DFT results

Y5Zr3N8 in R-3m, neutral N vacancy (next to 4 Y and 2 Zr), 32-atom cell by PBEsol => electronic DOS in a window of about ±0.4 eV centered on the Fermi energy 0.241 states/eV per atom
ordered Ga1.5Al0.5NSb in P1, neutral point defect v_N (site 2 of 4), supercell size: 32 atoms by r2SCAN+D3(BJ)-ATM => electronic DOS in a window of about ±0.4 eV centered on the Fermi energy 0.190 states/eV per atom
HfVCo4 in F-43m by r²SCAN => electronic DOS in a window of about ±0.4 eV centered on the Fermi energy 1.011 states/eV per atom, DOS spin polarization near EF -22.95 %, maximum site-projected spin moment 1.658 μ_B
CaNbPd6 in P4/mmm by HSE06 (remark: doubtful) => electronic DOS in a window of about ±0.4 eV centered on the Fermi energy 0.226 states/eV per atom
Y2Pt3Cu in P6_3/mmc, point defect La_Y, 1/12 substitution by PBEsol => electronic DOS in a window of about ±0.4 eV centered on the Fermi energy 0.437 states/eV per atom
Ti2Co3Cu3 in Fmmm by r²SCAN => electronic DOS in a window of about ±0.4 eV centered on the Fermi energy 0.475 states/eV per atom
IrCo9 in P-6m2, point defect Ni_Co (site 4 of 5), 11.1% Ni doping by AM05 => electronic DOS in a window of about ±0.4 eV centered on the Fermi energy 1.085 states/eV per atom, DOS spin polarization near EF -38.44 %, total spin moment per cell 13.56 μ_B, maximum site-projected spin moment 1.641 μ_B
ordered Si1.5Ge0.5C in C222, neutral point defect Ge_Si (next to 3 C and 1 Ge), supercell size: 24 atoms by PBEsol => electronic DOS in a window of about ±0.4 eV centered on the Fermi energy 0.115 states/eV per atom
YCuAl in P-62m, neutral point defect v_Cu (next to 6 Al and 3 Y), supercell size: 27 atoms by HSE06 => electronic DOS in a window of about ±0.4 eV centered on the Fermi energy 0.448 states/eV per atom
TiW in R3 by PBEsol (remark: doubtful: the average over energy may be far from the value at the Fermi level itself, and can even change the other way) => electronic DOS in a window of about ±0.4 eV centered on the Fermi energy 1.069 states/eV per atom
Hf2Nb2WC5 in R3m by MS1 => electronic DOS in a window of about ±0.4 eV centered on the Fermi energy 0.273 states/eV per atom
Sr2Bi3 in Pnna by HSEsol => electronic DOS in a window of about ±0.4 eV centered on the Fermi energy 0.238 states/eV per atom
Sr2PtNSb in P4/mmm by r²SCAN => electronic DOS in a window of about ±0.4 eV centered on the Fermi energy 0.266 states/eV per atom
Pt4InP in P4/mmm, neutral point defect v_In, supercell size: 24 atoms by LDA => electronic DOS in a window of about ±0.4 eV centered on the Fermi energy 0.378 states/eV per atom
GaAl2N2P in P3m1, point defect C_N (site 1 of 4), 6.25% C doping by OFR2 => electronic DOS in a window of about ±0.4 eV centered on the Fermi energy 0.056 states/eV per atom
Ge6Si5C in Pm, point defect Bi_Ge (site 2 of 6), 1/12 substitution by GFN1-xTB (tight binding) => electronic DOS in a window of about ±0.4 eV centered on the Fermi energy 0.173 states/eV per atom